Calculated properties

Calculations on CH3NC(CH3)NC* on Rh(111) with rev-vdW-DF2 yield a net Bader charge on the adsorbate of -0.38 e, a work function change on adsorption (one adsorbate per 1.01 nm²) of -0.93 eV and a highest harmonic wavenumber of the adsorbate of 3069 cm-1. Calculations on acetylacetone (enol) adsorbed on hydroxylated monoclinic HfO2(-111), with 2.3 terminal OH and 2.3 bridging OH per nm² (molecular adsorption, coverage 0.76 nm⁻²) with r²SCAN+rVV10 (remark: at best metastable, as a reacted form is lower in r2SCAN+rVV10; a bond of the surface opens) yield a net Bader charge on the adsorbate of -0.14 e and a vacuum level shift on adsorption of -0.38 eV. Calculations on SiCl adsorbed on Si-terminated t-MoSi2(112) with rev-vdW-DF2 (remark: the surface itself rearranges) yield a net Bader charge on the adsorbate of -0.15 e, a work function change on adsorption (one adsorbate per 1.24 nm²) of 0.18 eV and a highest harmonic wavenumber of the adsorbate of 514 cm-1. Calculations on acac adsorbed on Ru(10-15) (acac: acetylacetonate) with rev-vdW-DF2 yield a net Bader charge on the adsorbate of -0.77 e, a work function change on adsorption (one adsorbate per 1.35 nm²) of -0.25 eV and a highest harmonic wavenumber of the adsorbate of 3052 cm-1. With rev-vdW-DF2, we obtain for Ti(N(CH3)2)3Cp(NH) adsorbed on N/Ti-terminated TiN(100) a net Bader charge on the adsorbate of -1.17 e, a work function change on adsorption (one adsorbate per 1.34 nm²) of 0.05 eV and a highest harmonic wavenumber of the adsorbate of 3388 cm-1. Calculations on TiCl2 adspecies on the Si termination of C54 TiSi2(111) with rev-vdW-DF2 (remark: some starts fell apart, so it may be short-lived) yield a net Bader charge on the adsorbate of 0.19 e, a work function change on adsorption (one adsorbate per 1.36 nm²) of 0.40 eV and a highest harmonic wavenumber of the adsorbate of 402 cm-1. With rev-vdW-DF2, we obtain for Cp adsorbed on Al/Ir-terminated IrAl(110) a net Bader charge on the adsorbate of -0.39 e, a work function change on adsorption (one adsorbate per 1.02 nm²) of -0.71 eV and a highest harmonic wavenumber of the adsorbate of 3123 cm-1. Calculations on CO on the mono-H-terminated diamond(100)-(2×1) surface, one H per dimer atom (molecular adsorption, coverage 0.99 nm⁻²) with r²SCAN+rVV10 yield a net Bader charge on the adsorbate of -0.01 e and a vacuum level shift on adsorption of 0.01 eV. Calculations on pyridine adsorbed on Ge(100)-(2×1), with one H on each dimer atom (molecular adsorption, coverage 0.78 nm⁻²) with r²SCAN+rVV10 yield a net Bader charge on the adsorbate of 0.00 e and a vacuum level shift on adsorption of -0.73 eV. With rev-vdW-DF2, we obtain for Ir(acac)(CO)2 adsorbed on Ir(111) precovered with 7.4 Si per nm² (1.61 nm² cell, acac: acetylacetonate) a net Bader charge on the adsorbate of -1.38 e, a work function change on adsorption of -0.82 eV and a highest harmonic wavenumber of the adsorbate of 3063 cm-1. With rev-vdW-DF2, we obtain for CH3O* on Mo(321) a net Bader charge on the adsorbate of -0.60 e, a work function change on adsorption (one adsorbate per 1.11 nm²) of -0.30 eV and a highest harmonic wavenumber of the adsorbate of 3005 cm-1. With r²SCAN+rVV10, we obtain for Br2 on mono-H-terminated Si(100)-(2×1), both dimer atoms carrying one H each (molecular adsorption, coverage 0.85 nm⁻²) (remark: at best metastable, as a reacted form is lower in r2SCAN+rVV10) a net Bader charge on the adsorbate of -0.13 e and a vacuum level shift on adsorption of 0.36 eV. Calculations on CH3CH(CH3)NC(CH3)N adsorbed on the Co/Si termination of CoSi(100) with rev-vdW-DF2 yield a net Bader charge on the adsorbate of -1.18 e, a work function change on adsorption (one adsorbate per 1.17 nm²) of -0.78 eV and a highest harmonic wavenumber of the adsorbate of 3033 cm-1. Calculations on CO adsorption on isolated single-layer h-BN without a substrate (molecular adsorption, coverage 0.74 nm⁻²) with r²SCAN+rVV10 yield a net Bader charge on the adsorbate of -0.01 e and a vacuum level shift on adsorption of 0.01 eV. Calculations on the InMe3/Cu(111) adsorption system with no coadsorbates (molecular adsorption, coverage 1.14 nm⁻²) with r²SCAN+rVV10 (remark: at best metastable, as a reacted form is lower in r2SCAN+rVV10) yield a net Bader charge on the adsorbate of -0.12 e and a work function change on adsorption of -0.19 eV. Calculations on the CO adsorption complex on clean Co(0001) (molecular adsorption, coverage 1.19 nm⁻²) with r²SCAN+rVV10 yield a net Bader charge on the adsorbate of -0.52 e, a work function change on adsorption of 0.29 eV and a magnitude of the adsorbate's Hirshfeld spin moment of 0.21 μB. With rev-vdW-DF2, we obtain for Al(CH3)F* on W(110) (remark: some starts fell apart, so it may be short-lived) a net Bader charge on the adsorbate of 0.19 e, a work function change on adsorption (one adsorbate per 1.14 nm²) of -0.13 eV and a highest harmonic wavenumber of the adsorbate of 3031 cm-1. Calculations on SiHCH3 adsorbed on the Ni/Si termination of NiSi(111) with rev-vdW-DF2 yield a net Bader charge on the adsorbate of 0.14 e, a work function change on adsorption (one adsorbate per 1.16 nm²) of -0.29 eV and a highest harmonic wavenumber of the adsorbate of 3015 cm-1. Calculations on atomic Cl adsorbed on zinc-blende ZnS(110), with one H2S for each top Zn, a third of them split into SH and H (coverage 0.82 per nm²) with r²SCAN+rVV10 (remark: the surface is metastable, as it has a lower form; at best metastable, as a reacted form is lower in r2SCAN+rVV10) yield a net Bader charge on the adsorbate of -0.43 e, a vacuum level shift on adsorption of 0.36 eV and a magnitude of the adsorbate's Hirshfeld spin moment of 0.43 μB. With rev-vdW-DF2, we obtain for adsorbed SiHOCH(CH2N(CH3)2)(CH3) on the (111) surface of nickel a net Bader charge on the adsorbate of 0.50 e, a work function change on adsorption (one adsorbate per 0.85 nm²) of -1.44 eV and a highest harmonic wavenumber of the adsorbate of 3031 cm-1. With r²SCAN+rVV10, we obtain for In(CH3)3 adsorbed on the clean InP(110) surface (molecular adsorption, coverage 0.68 nm⁻²) (remark: partly dissociated, with a bond stretched by over 18%; at best metastable, as a reacted form is lower in r2SCAN+rVV10) a net Bader charge on the adsorbate of 0.04 e and a vacuum level shift on adsorption of -0.47 eV. Calculations on HCl adsorbate on a clean TiO2(101) substrate (anatase phase) (molecular adsorption, coverage 0.86 nm⁻²) with r²SCAN+rVV10 yield a net Bader charge on the adsorbate of 0.00 e and a vacuum level shift on adsorption of 0.04 eV. Calculations on EtOH adsorbed on amorphous SiO2 with 4.1 OH per nm² (molecular adsorption, coverage 0.69 nm⁻²) with r²SCAN+rVV10 (remark: one small patch, and a learned potential made the glass; the surface is metastable, as it has a lower form) yield a net Bader charge on the adsorbate of 0.04 e and a vacuum level shift on adsorption of -0.11 eV. Calculations on iPrOH adsorbed on bare monoclinic WO3(001) (molecular adsorption, coverage 0.92 nm⁻²) with r²SCAN+rVV10 (remark: distant slab atoms move, so it may depend on the cell's size) yield a net Bader charge on the adsorbate of 0.09 e and a vacuum level shift on adsorption of -0.83 eV.